- triclinic C2CaFeO6 (#2): r2SCAN+U volume 11 Å³/atom
- monoclinic CaGa5Si3 (#11): r2SCAN meta-GGA energy of formation -0.2 eV/atom
- orthorhombic B2MgMo2 (#65): r2SCAN meta-GGA volume 12 Å³/atom
- orthorhombic Cr2GeO5 (#59): r2SCAN+U energy of formation -2.2 eV/atom
- orthorhombic CrGa2O5 (#58): r2SCAN+U density 4.53 g/cm³, energy above competing phases 96 meV/atom
- tetragonal MnNb6O4 (#123), double counting: following, bands: r2scan, kelvin: 600: r2SCAN+DMFT at 600 K, paramagnetic paramagnet's gap by DMFT 0.0 eV, paramagnet's largest lasting local moment along one axis by DMFT 3.19 μB, largest instantaneous local moment along one axis by DMFT 3.50 μB
- orthorhombic GeNiO6W (#60): r2SCAN+U calculated least direct gap 3.43 eV
- Ba4CuInBi4 (Cm): r2SCAN meta-GGA net moment 0.0 μB/atom
- monoclinic CoRhSr2 (#10): r2SCAN meta-GGA largest atomic moment 1.92 μB, magnetisation 0.00 T, size of the spin polarisation at Fermi level 0.00 %, lead of parallel spins over the best other order -25 meV per magnetic atom
- monoclinic InO6SbZr (#4): r2SCAN+rVV10 volume 12 Å³/atom
- CrSiO4(TeO3) (R-3m): r2SCAN+rVV10 energy of formation -1.8 eV/atom
- tetragonal NbO4Zr (#113): r2SCAN+DMFT at 600 K, paramagnetic largest instantaneous local moment along one axis by DMFT 1.38 μB, paramagnet's largest lasting local moment along one axis by DMFT 0.00 μB
- monoclinic Cu4FeMnO6 (#8): r2SCAN+U volume 11 Å³/atom
- monoclinic Ba3P4Y2 (#11): r2SCAN meta-GGA calculated band gap 0.2 eV
- monoclinic Li2N5TaZr2 (#5): r2SCAN meta-GGA density 6.67 g/cm³, cohesive energy 6.16 eV/atom
- Na3Os5Pb2 (P-3m1): r2SCAN meta-GGA density 10.42 g/cm³, energy above competing phases 974 meV/atom, cohesive energy 4.10 eV/atom, states at Fermi level 0.49 per eV per atom